Computed values

r²SCAN with HSE06 band edges gives a Ge vacancy in Ca₃Ge₂P₄ (P2₁/c) (at (0.21, 0.63, 0.03), Wyckoff 4e, for the growth condition that minimizes the defect's E_f) a defect formation energy at the valence band maximum (q = +2) of 0.33 eV, a defect formation energy at the valence band maximum (q = 0) of 1.50 eV, a defect formation energy at the valence band maximum (q = -3) of 4.96 eV and a defect formation energy at the valence band maximum (q = -4) of 6.39 eV.
r²SCAN+rVV10 with HSE06 band edges predicts that Te on the Ga site in defect chalcopyrite zinc gallium telluride (I4̄) (2c site (0, 0.5, 0.25), most favorable growth conditions for this defect) has a defect formation energy at the valence band maximum (q = +1) of 0.87 eV, a defect formation energy at the valence band maximum (q = 0) of 1.46 eV, a defect formation energy at the valence band maximum (q = -1) of 2.49 eV, a defect formation energy at the valence band maximum (q = -2) of 4.04 eV and a defect formation energy at the valence band maximum (q = -3) of 5.78 eV.
r²SCAN with HSE06 band edges predicts that the Mg self-interstitial in spinel magnesium scandium selenide (at the defect's most favorable μ limit) (remark: further charges may be stable) has a defect formation energy at the valence band maximum (q = +2) of -2.02 eV, a defect formation energy at the valence band maximum (q = +1) of -0.12 eV and a defect formation energy at the valence band maximum (q = 0) of 1.88 eV.
r²SCAN+rVV10 with HSE06 band edges gives Sr on Ag's site in Rb2AgNbS4 (Fddd) (in the growth that favours it most) (remark: further charges may be stable) a defect formation energy at the valence band maximum (q = +1) of 0.78 eV, a defect formation energy at the valence band maximum (q = 0) of 3.04 eV and a defect formation energy at the valence band maximum (q = -1) of 6.41 eV.
r²SCAN+rVV10 with HSE06 band edges predicts that Bi on Sr's site in SrBi2O4 (C2/m) (in the growth that favours it most) (remark: further charges may be stable) has a defect formation energy at the valence band maximum (q = +1) of -2.22 eV.
r²SCAN with HSE06 band edges predicts that H at an interstitial site in β-silver metavanadate (Cm) (at the chemical potentials of the host's decomposition phases) has a defect formation energy at the valence band maximum (q = +1) of -0.95 eV, a defect formation energy at the valence band maximum (q = 0) of 0.69 eV and a defect formation energy at the valence band maximum (q = -1) of 4.43 eV.
r²SCAN with HSE06 band edges predicts that In on Zn's site in ZnAl10O16 (R3m) (in the growth that favours it most) has a defect formation energy at the valence band maximum (q = +1) of -2.75 eV, a defect formation energy at the valence band maximum (q = 0) of 2.84 eV and a defect formation energy at the valence band maximum (q = -1) of 8.94 eV.
r²SCAN with HSE06 band edges predicts that Li on the Zn site in ordered Rb₀.₅Na₀.₅ZnP (P3̄m1) (at the defect's most favorable μ limit) (remark: further charges may be stable) has a defect formation energy at the valence band maximum (q = -1) of 1.32 eV.
r²SCAN with HSE06 band edges predicts that Al on the Ca site in CaAl₂O(BO₃)₂ (R3̄c) (at the defect's most favorable μ limit) has a defect formation energy at the valence band maximum (q = +1) of -0.97 eV, a defect formation energy at the valence band maximum (q = 0) of 4.18 eV and a defect formation energy at the valence band maximum (q = -1) of 9.95 eV.
r²SCAN with HSE06 band edges gives Li on the Zn site in zinc diselenite (Pbcn) (at the chemical potentials of the host's decomposition phases) (remark: further charges may be stable) a defect formation energy at the valence band maximum (q = -1) of 1.87 eV.
r²SCAN+rVV10 with HSE06 band edges gives N on the Se site in Y₂TeSe₂ (Immm) (at the defect's most favorable μ limit) (remark: further charges may be stable) a defect formation energy at the valence band maximum (q = +1) of 2.73 eV, a defect formation energy at the valence band maximum (q = 0) of 1.84 eV and a defect formation energy at the valence band maximum (q = -1) of 2.19 eV.
r²SCAN with HSE06 band edges predicts that a P vacancy in CaIr₂P₂ (P3₂21) (at the defect's most favorable μ limit) has a defect formation energy at the valence band maximum (q = -3) of 2.88 eV.
r²SCAN with HSE06 band edges gives a S vacancy in CaCu₂S₂ (P3̄m1) (at the defect's most favorable μ limit) a defect formation energy at the valence band maximum (q = +2) of 1.80 eV, a defect formation energy at the valence band maximum (q = 0) of 2.84 eV, a defect formation energy at the valence band maximum (q = -1) of 4.97 eV, a defect formation energy at the valence band maximum (q = -2) of 7.33 eV and a defect formation energy at the valence band maximum (q = -3) of 10.33 eV.
r²SCAN with HSE06 band edges gives O on the S site in AgAlP₂S₆ (Fdd2) (Wyckoff site 16b, x = 0.03, y = 0.27, z = 0.66, growth conditions minimizing the defect formation energy) (remark: further charges may be stable) a defect formation energy at the valence band maximum (q = 0) of 0.71 eV.
r²SCAN+rVV10 with HSE06 band edges predicts that a Te vacancy in Ba₆Te₃SeS₂ (C2/m) (Wyckoff site 2a, (x, y, z) = (0, 0, 0), atomic chemical potentials minimizing the defect formation energy) (remark: further charges may be stable) has a defect formation energy at the valence band maximum (q = +2) of -3.27 eV and a defect formation energy at the valence band maximum (q = +1) of -1.93 eV.
r²SCAN with HSE06 band edges predicts that interstitial H in SnNb2O6 (C2/c) (in the growth that favours it most) has a defect formation energy at the valence band maximum (q = +1) of -0.48 eV and a defect formation energy at the valence band maximum (q = -1) of 3.98 eV.